r2SCAN gives Ca₃Sc (I-43m, cubic) a magnetic moment of 0.17 μB per atom.
r2SCAN+U gives CeTm2O4 (I4/mmm) (remark: 4f moments left out; the magnetic order is undecided) a magnetic moment of 0.20 μB per atom.
r2SCAN gives NbFe₂Au₇ (P4/mmm, tetragonal) (remark: the magnetic order is undecided) a magnetic moment of 0.66 μB per atom.
r2SCAN gives Au₂TiSi (Pnma, orthorhombic) a magnetic moment of 0.00 μB per atom.